{"formula": "Ag on the Al site at the (101)[010] symmetric tilt grain boundary of θ-CuAl2", "case": "1.08 solute atoms per nm²", "xc": "GGA-PBEsol", "remark": "not checked against measurements; a lower structure of the clean boundary exists", "most-stable-site segregation energy, bulk CuAl2 same-site reference, negative when bound [eV]": -0.22}
{"formula": "amorphous Si3N4 with surface densities of 4.3 NH2 and 4.3 NH per nm²", "case": "reaction [C5H7O2]* + Ru(dmbd)(CO)3 → [C5H7O2]Ru(dmbd)(CO)2* + CO (Ru(dmbd)(CO)3 = tricarbonyl(2,3-dimethylbutadiene)ruthenium) at a full inhibitor layer of acetylacetone (enol) (bound by Hacac + NH2* → C5H7O2* + NH3; 3.4 per nm²), less one molecule per cell,, 1.16 nm² cell, gas at 10 Pa", "xc": "transition-state theory on HSE06-D3(BJ)//r2SCAN+rVV10", "remark": "not checked against measurements; an unconfirmed saddle; its edge-sharing tetrahedra may be unusually reactive; one patch of a glass that a learned potential made; the slab has a lower form; with estimated vibrations", "Arrhenius activation energy referenced to the adsorbed state at 250 °C [eV]": 1.88, "log10 of the surface reaction rate constant relative to the adsorbed state, k in s⁻¹, T = 250 °C": -3.9, "decadic logarithm of the reverse reaction rate constant, k in s⁻¹, at 250 °C": 6.8, "base-10 logarithm of the reactive sticking coefficient, 250 °C": -16.7}
{"formula": "gas-phase ion-pair formation e⁻ + IrCp(CO)(NH3) → IrCp(CO)⁻ + NH3⁺ + e⁻", "xc": "ωB97M-V//ωB97X-D3(BJ)", "remark": "not checked against measurements", "thermochemical threshold at 0 K [eV]": 10.11}
{"formula": "amorphous In-Ga-Zn oxide (In:Ga:Zn = 2:1:1)", "case": "O atom (neighbours Ga at 1.81 Å (which has 4 O), Zn at 1.93 Å (4 O), Zn at 1.98 Å (4 O)), defect-free, quenched sample 3, 1 eV broadening, energy scale calibrated to ZnO's measured peak", "xc": "LAK with a full core hole on r2SCAN geometries", "remark": "such values missed their lab check; a learned potential made the glass", "oxygen K-edge photoabsorption onset (defined by σ reaching 0.25 Mb) [eV]": 532.12, "absorption-weighted mean photon energy ⟨E⟩ at the O K edge from 528 to 548 eV [eV]": 538.40, "O K-edge XAS peak position (1st of 3 peaks) [eV]": 535.6, "energy of the 2nd of 3 maxima in the oxygen K-edge X-ray absorption spectrum [eV]": 540.6, "energy of the 3rd of 3 peaks in the O K-edge XAS spectrum [eV]": 547.1}